[r²SCAN+D3(BJ)] monoclinic Ta5Pt (No. 12), under biaxial strain of +1.5% in the (100) plane: volume = 17 Å^3/atom